{"compound": "Ba₂Sb₂O₅", "space_group": "P2₁/c", "system": "+1% biaxial strain in the (001) plane", "method": "PBEsol+D3(BJ)", "remark": "doubtful", "mh* (harmonic average over directions) [m_e]": 1.255}
{"compound": "Lu₂YSc₃O₉", "space_group": "P3m1", "system": "+3% biaxial strain in the (0001) plane, other dimensions held", "method": "GGA-PBEsol", "mh* (harmonic average over directions) [m_e]": 0.950, "strain energy [meV/atom]": 25.67, "average in-plane stress (tensile positive) [GPa]": 11.25}
{"compound": "double perovskite LiSr₂ReO₆", "space_group": "Fm3̄m", "system": "+3% uniaxial strain along [111]", "method": "GGA-PBEsol", "remark": "doubtful", "mh* (harmonic average over directions) [m_e]": 1.528}
{"compound": "BaAlSiH", "space_group": "P3m1", "system": "-1% biaxial strain in the (0001) plane", "method": "LDA (VWN)", "mh* (harmonic average over directions) [m_e]": 0.553}
{"compound": "Hf₃N₂O₃", "space_group": "Cmcm", "system": "-2.25% uniaxial strain along [100], other dimensions held", "method": "r²SCAN", "mh* (harmonic average over directions) [m_e]": 0.891, "strain energy [meV/atom]": 7.652, "longitudinal stress in uniaxial tension (+) or compression (−) [GPa]": -7.981}
{"compound": "ScCuTi2O6", "space_group": "I-42m", "method": "optB88-vdW", "remark": "doubtful", "mh* (harmonic average over directions) [m_e]": 4.275}
{"compound": "double perovskite Sr₂ZnMoO₆", "space_group": "I4/m", "method": "r²SCAN", "remark": "doubtful", "mh* (harmonic average over directions) [m_e]": 0.818}
{"compound": "AlFe₃O₆", "space_group": "R3", "method": "revPBE", "mh* (harmonic average over directions) [m_e]": 1.157, "largest on-site spin moment [μB]": 3.665}